Computed values

GGA-PBEsol run on quartz (silicon(IV) oxide) (space group P3_121), (0001) face, 10.9 Å thick finished: mean distance to the closest neighbouring atom = 1.607 Å, vertical distance between the film's topmost and bottommost nuclei = 10.02 Å, shortest interatomic distance = 1.529 Å
GGA-PBEsol run on PtZrSi (space group F-43m), (110) face, 8.6 Å thick finished: mean distance to the closest neighbouring atom = 2.529 Å, vertical distance between the film's topmost and bottommost nuclei = 6.581 Å, shortest interatomic distance = 2.433 Å
PBE+D3(BJ) run on ordered Ta0.5Nb0.5S2 (space group Cm) finished: unit cell dimension a = 12.00 Å, b lattice parameter = 3.298 Å, c lattice constant = 5.725 Å, calculated density = 5.972 g/cm³, mean distance to the closest neighbouring atom = 2.460 Å, angle between the a and c axes of the conventional cell = 99.22 °
GGA-PBEsol run on In2CuAgTe4 (space group I-4), lead incorporated on the indium sublattice (site 1 of 2), 1-in-8 replacement finished: calculated energy gap between occupied and unoccupied states = 0.000 eV
GGA-PBE run on NiPtHf2Ge2 (space group P-4m2), neutral vacant nickel site, relative to the pure elements, supercell of 24 atoms finished: E_form = 1.88 eV
PET-OMat-S (machine-learned potential) run on IrSi2 (space group Fm-3m), (111) face, 16.4 Å thick finished: surface energy per unit area = 0.97 J/m^2
DFT-LDA run on MoSeTe (space group P3m1), neutral vacant selenium site (site 1 of 4), relative to the pure elements, supercell of 36 atoms (remark: doubtful: it includes the strain energy of another functional's geometry) finished: E_form = 3.41 eV
LAK run on NiCoTiSi3 (space group R3m), scandium incorporated on the titanium sublattice, at a (0001) biaxial strain of -1% (ordered structure's axes), site fraction 1/4 finished: N(E) within ~0.4 eV of EF = 0.405 states/eV per atom
GGA-PBEsol run on delta-titanium(II) hydride (space group Fm-3m), neutral nitrogen interstitial, 48-site supercell finished: N(E) within ~0.4 eV of EF = 0.441 states/eV per atom
PBE+D3(BJ) run on InSbSeTe2 (space group R3m) finished: elastic modulus C44 = 5.92 GPa, polycrystalline Poisson's ratio ν (Hill average) = 0.365
HSE06@PBE run on AlB3N4 (space group P-6m2) finished: calculated VBM–CBM gap = 4.86 eV
r2SCAN+rVV10 run on Al7Cu (space group P2/m), tin incorporated on the aluminum sublattice (site 2 of 5), 1-in-28 replacement finished: substitution energy E_sub = 0.98 eV